monoclinic-phase HfO2(010) between two Pt(111) electrodes, added F atom (bonded to 2 Hf at 2.11 to 2.35 Å with an angle of 144°; 2.4 Å into the monoclinic HfO2(010) from the electrode's outer plane) at F on O's site (2.4 Å into the monoclinic HfO2(010) from the electrode's outer plane) in a stack | r2SCAN ΔSCF (remark: atoms' shifts narrowly missed their lab check; one small model of the interface; the oxide's binding energies are probably too high) | F 1s CEBE (zero at E_F, scale calibrated to one measured line) 684.09 eV
O3≡Si• dangling bond near the SiO2/Si0.75Ge0.25(110) interface, with the Si0.75Ge0.25 pseudomorphically strained to Si, 4.3 Å into the amorphous SiO2 from interface 2, total charge 0, reaction: Si-H + HF → Si-F + H2 | RPBE + transition-state theory with a kT/h prefactor (remark: one path at one site in one model; not checked against measurements) | common logarithm of the forward rate coefficient in s⁻¹, with zero-point correction, at 125 °C -5.7 | common logarithm of the forward rate coefficient in s⁻¹, with zero-point correction, at 400 °C 2.2